DFT results

We ran r²SCAN on C_N at the (11-21) twin boundary of WC-type TaN (one solute atom per 0.66 nm²) (remark: not checked against measurements; the host has moments that may be an artifact) and found that its change in Griffith work of interfacial separation per solute atom (Rice-Wang, negative if embrittling), solute at the energetically preferred site on either fracture surface is -0.36 eV, its change in work of separation per unit area (solute at its most stable site on either fracture surface) is -0.09 J/m2 and its free-surface segregation energy ΔE_seg^FS in TaN, relative to the solute on a substitutional bulk site, for the most stable site on either fracture surface (negative = segregation favored) is -0.44 eV.

When Cl at the Ru(0001)/O-terminated α-quartz SiO2(0001) coincidence interface (one solute atom per 0.82 nm², matched at 13:4 surface cells, rotated by 13.9°, SiO2 strained by -0.9% and -0.9%) is calculated with r²SCAN (remark: this method missed its lab check; an idealized interface, with no sites tried inside the SiO2; a lower, rearranged form isn't counted; may depend strongly on the coverage; the fracture surfaces are metastable; the bare oxygen-rich face may have a lower form), the Rice-Wang change in work of separation per solute atom, solute on the Ru fracture surface (negative if embrittling) is -2.68 eV and the ΔW_sep (solute on the Ru fracture surface) is -0.52 J/m2.